Calculated properties

- amorphous Al2O3 with 7.2 OH per nm², Ti atom (in Cl3Ti; bonded to 3 Cl, and to O of the surface) of the adsorbed product of the step O-H* + TiCl4 → O-TiCl3* + HCl, coverage 0.90 per nm²: r2SCAN ΔSCF on r2SCAN+rVV10 geometries (remark: not checked against measurements; one small patch, and a learned potential made the glass; the surface is metastable, as it has a lower form; the product may have lower forms; less sure for a transition metal in a compound) initial-state part of the Ti 2p3/2 shift (relative to Ti bonded to 4 Cl in gaseous TiCl4) -1.32 eV
- clean anatase-TiO2(101) slab, surface Ti atom (bonded to 5 O, and to N of the adsorbate; 0.7 Å below the adsorbate-free surface's top heavy atom) beside intact adsorbed benzotriazole, at a coverage of 0.86/nm²: r2SCAN ΔSCF on r2SCAN+rVV10 geometries (remark: its lab check passed, but had no case like this; less sure for a transition metal in a compound) initial-state part of the Ti 2p3/2 shift (relative to the substrate's own line) -0.18 eV